Simulation summary

BEEF-vdW on rev-vdW-DF2 geometries gives an ordered monolayer of the thiol C4H10S (R-SH → RS* + ½ H2, R = butyl) on clean Ti(0001) single-crystal surface (3.85 molecules per nm², 2 per cell) (remark: not checked against measurements; r2SCAN+rVV10's magnetism here may be an artefact; without spin, though the layer may be magnetic) a reaction energy per molecule (from the uncoated surface and the gas, negative if favourable) of -2.75 eV. BEEF-vdW on rev-vdW-DF2 geometries gives an ordered monolayer of the carboxylic acid C5H10O2 (R-COOH → RCOO* + H*, R = butyl, H* on a surface anion) on bare (10$\bar{1}$0)-oriented GaN surface (4.06 molecules per nm², 2 per cell) (remark: not checked against measurements) a reaction energy per molecule (from the uncoated surface and the gas, negative if favourable) of -3.12 eV. optB88-vdW on rev-vdW-DF2 geometries predicts that an ordered monolayer of the amine C12H27N (R-NH2 → RNH2*, R = dodecyl) on clean wurtzite ZnO(10$\bar{1}$0) slab (4.47 molecules per nm², 3 per cell) (remark: not checked against measurements) has a reaction energy per molecule (from the uncoated surface and the gas, negative if favourable) of -2.65 eV. r²SCAN+rVV10 on rev-vdW-DF2 geometries gives an ordered monolayer of the phosphonic acid C4H11O3P (R-PO(OH)2 → RPO3* + H2, R = butyl) on clean Au(111) single-crystal surface (3.92 molecules per nm², 2 per cell) (remark: not checked against measurements; without the herringbone reconstruction) a reaction energy per molecule (from the uncoated surface and the gas, negative if favourable) of 0.89 eV and a work function of the uncoated surface of 5.30 eV. BEEF-vdW on rev-vdW-DF2 geometries gives an ordered monolayer of the carboxylic acid C8H8O2 (R-COOH → RCOO* + H*, R = benzyl, H* on a surface anion) on pristine anatase TiO$_{2}$(101) (2.58 molecules per nm², 1 per cell) (remark: not checked against measurements) a reaction energy per molecule (from the uncoated surface and the gas, negative if favourable) of -1.27 eV. r²SCAN+rVV10 on rev-vdW-DF2 geometries gives an ordered monolayer of the amine C18H39N (R-NH2 → RNH2*, R = octadecyl) on clean Re(0001) single-crystal surface (4.36 molecules per nm², 2 per cell) (remark: not checked against measurements) a reaction energy per molecule (from the uncoated surface and the gas, negative if favourable) of -2.50 eV and a work function of the uncoated surface of 5.17 eV. rev-vdW-DF2 gives an ordered monolayer of the thiol C11H22S (R-SH → RS* + H*, R = undec-10-enyl, H* on a surface anion) on bare AlN(10-10) (4.32 molecules per nm², 2 per cell) (remark: not checked against measurements) a reaction energy per molecule (from the uncoated surface and the gas, negative if favourable) of -3.77 eV and a reaction energy per area (from the uncoated surface and the gas, negative if favourable) of -16.3 eV/nm². rev-vdW-DF2 gives an ordered monolayer of the carboxylic acid C13H23F3O2 (R-COOH → RCOO* + ½ H2, R = 12,12,12-trifluorododecyl) on bare Rh(111) (4.6 molecules per nm², 2 per cell) (remark: not checked against measurements) a reaction energy per molecule (from the uncoated surface and the gas, negative if favourable) of -1.78 eV, a reaction energy per area (from the uncoated surface and the gas, negative if favourable) of -8.2 eV/nm² and a work function of the uncoated surface of 5.46 eV.